Calculated properties

Calculations on the (100) surface of CaAl4 in I4/mmm (4.3 Å film) with PBEsol+D4 (remark: doubtful) yield an average DOS within approximately ±0.2 eV of the Fermi level of 0.584 states/eV per atom.
With MACE-MPA-0 (machine-learned potential), we obtain for tetragonal AuHfN in I4/mmm an elastic stiffness constant C44 of 39.43 GPa, a Poisson's ratio (Hill) of 0.341, a polycrystalline longitudinal sound velocity of 3.978 km/s, a vt (polycrystal) of 1.954 km/s and a θD from elastic constants of 258.4 K.